crystal & symmetry & system & functional & remark & result \\
\hline
4H-SiC & P6$_3$mc, No. 186 & fluorine replacing carbon neighboring a silicon antisite on the carbon site (F$_{C}$–Si$_{C}$), 4H, q = -1, C1 defect symmetry & RPBE at r2SCAN's lattice & the structure may be metastable in r2SCAN & d(F–Si) at the defect 1.627 angstrom \\
(101) face of alpha-cristobalite SiO$_2$ with 2.4 O-bound trimethylsilyl groups and 2.4 OH groups per square nanometre & - & F atom (bonded to Si of the surface) of reacted SF4 (split into CH3F3S (with CH3 from the slab, with no bond to the surface) and F (on Si)), at a coverage of 0.61/nm² & r2SCAN+rVV10 & one of several forms of this termination; other products may be lower & length of the F-Si bond to the substrate 1.61 angstrom; vertical distance above the highest heavy atom of the adsorbate-free surface -0.8 angstrom \\